Pt₅Ni (P6̄2m), (101̄0) facet, film thickness 12.2 Å by HSE06 (remark: doubtful: the cells may be in different spin or electronic states, so their differences needn't come from the stated change) → workfunction 5.09 eV
IrPdSi₂ (Pmc2₁), (010) facet, film thickness 6.1 Å by optB88-vdW → workfunction 4.39 eV
ZrTiAg (P4/nmm), (100) facet, film thickness 10.4 Å by r2SCAN+D3(BJ)-ATM → workfunction 3.50 eV
Sc₅Ir₄In (P4/mmm), (101) facet, film thickness 9.2 Å by PBEsol → workfunction 3.67 eV
Y₈RuCu₂, (110) slab, roughly 10 angstroms thick, using the ordered phase's crystallographic axes, outermost yttrium atoms replaced by lanthanum by PBEsol → workfunction 3.01 eV
CaAlF₆ (Fm3̄m), (001) facet, film thickness 8.1 Å by PBEsol → workfunction 9.48 eV
Ti6Ga2As (P-62m), (10-10) surface, 18.1 Å film by AM05 → workfunction 3.57 eV
WMo₂Ru₃ (P6̄m2), (112̄0) facet, film thickness 5.5 Å by LDA → workfunction 4.70 eV
ZrVS₂Se₂ (P2/m), 2D sheet, 2-layer-thick film by LDA → workfunction 5.80 eV
SrLaCu₂Sb₂ (P3̄m1), (112̄0) facet, film thickness 4.4 Å by PBEsol → workfunction 3.29 eV
U₂PN₂ (P3̄m1), (112̄0) facet, film thickness 7.5 Å by TASK (remark: doubtful) → workfunction 2.45 eV
Ti₂Nb₂CN₃ (P4/mmm), (110) facet, film thickness 10.8 Å by HISS → workfunction 2.95 eV
LaYAu₄, (101) slab, t ≈ 10 Å, outermost Au atoms replaced with Pd by HSEsol+SOC → workfunction 3.85 eV
Zr₂GaC (R3m), (112̄0) facet, film thickness 8.2 Å by HSE06 → workfunction 2.69 eV
Ti₄CrGe₃ (I4/mcm), (101) facet, film thickness 4.4 Å by PBEsol → workfunction 3.93 eV
La5Cu4Zn (P4/mmm), (101) surface, 7.1 Å film by r2SCAN+rVV10 → workfunction 3.32 eV
SrMnSb2 (P4/nmm), (101) surface, 12.2 Å film by mBEEF (remark: not the ground state) → workfunction 4.31 eV
Sc₄Pt₂AgZn (R3̄m), (112̄0) facet, film thickness 7.0 Å by r2SCAN → workfunction 3.71 eV
Y₃Cu₂ (Cmmm), (110) facet, film thickness 8.5 Å by mBEEF → workfunction 3.13 eV
Y₂ScAu (Imm2), (010) facet, film thickness 12.7 Å by MS-B86bl → workfunction 3.23 eV
MgZr₃Co₂ (P4/mmm), (101) facet, film thickness 11.8 Å by r2SCAN (remark: doubtful) → workfunction 3.91 eV
Y₂SiSe (R3̄m), (112̄0) facet, film thickness 12.1 Å by optB86b-vdW → workfunction 3.84 eV
MgAg2Cu (I4/mmm), (100) surface, 4.0 Å film by HSE03 (remark: doubtful) → workfunction 3.89 eV
Ta₂CoSi₂ (C2/m), (100) facet, film thickness 12.6 Å by HSE06 → workfunction 4.28 eV
Hf₂TaSi₂ (P4/mbm), (100) facet, film thickness 13.6 Å by PBEsol → workfunction 4.04 eV
ordered MoSSe₀.₅Te₀.₅, Sb_S center (site 1 of 2) in a sheet, substitution level 1/12 by LDA (remark: doubtful) → workfunction 5.19 eV
IrNi (I4₁/amd), (100) facet, film thickness 5.4 Å by TM → workfunction 5.37 eV
V₂Mo₅ (C2/m), (001) facet, film thickness 13.6 Å by vdW-DF3-opt1 → workfunction 3.99 eV
MgZrSb, (001) slab, roughly 7 angstroms thick, using the ordered phase's crystallographic axes, outermost magnesium atoms replaced by lutetium by r2SCAN → workfunction 2.74 eV
WIr₂Ga, (110) slab, t ≈ 10 Å, outermost Ga atoms replaced with Al by HSE06 → workfunction 4.79 eV
cubic barium silicide, (001) facet, film thickness 11.7 Å by r2SCAN → workfunction 3.00 eV
Mo8Ru (I4/mmm), (110) surface, 13.2 Å film by r2SCAN → workfunction 4.78 eV